Within DFT (r2SCAN), Mg₃AlGaS₆ (space group R3m) (remark: doubtful) is found to have a static dielectric constant of 11.2.

NaSc₂BiO₆ (space group R3) (8 GPa) was studied in DFT (r2SCAN), where its static dielectric constant equals 12.7.

Within DFT-PBEsol, Sc₄Cu₄O₄SSe₃ (space group P4mm) is found to have a static dielectric constant of 33.0.

Ba₄Hf₃PbO₁₂ (space group P4/mmm) was studied in DFT (r2SCAN) (remark: doubtful: two programs disagree under PBEsol), where its static dielectric constant equals 38.6.